First-principles data

Compound; Space group; System; Theory; Remark; Result
Ta4Ni3PtSi4; P-43m, no. 215; -; r2SCAN; -; volume per atom 15.6 Å^3/atom
TlCuTiTe3; P21/m, no. 11; (010) surface plane, 7.8 Å thick; HSE06; -; theoretical smallest valence-to-conduction band gap at the same k-point 1.341 eV
LaNiCuSi2; P4/nmm, no. 129; -; r2SCAN; -; density of states within about 0.2 eV of the Fermi energy 0.366 states/eV per atom
TiPd14Sn; P4/mmm, no. 123; neutral Ti on the Pd site (site 3 of 5), simulation box of 32 atoms; HSE06; -; density of states within about 0.4 eV of the Fermi energy 0.503 states/eV per atom
Hf4ZrS4Se6; -; Sb substituting for Se (site 4 of 6) in a sheet, 8.33% Sb; HSE06; doubtful; "net magnetic moment of the simulation cell (spin only) 0.000 μ_B; largest local spin magnetic moment μ_spin 0.000 μ_B"
NbWB; Cmcm; -; r2SCAN+SOC; -; ΔHf -0.55 eV/atom
HfNi7As2; I4/mmm, no. 139; (100) surface plane, 5.6 Å thick; HSE06; -; density of states within about 0.2 eV of the Fermi energy 0.475 states/eV per atom
KTlCl4; I41/a, no. 88; (001) surface plane, 11.3 Å thick; PBEsol+D3(BJ); doubtful: it includes the strain energy of another functional's geometry; surface energy σ 0.26 J m⁻²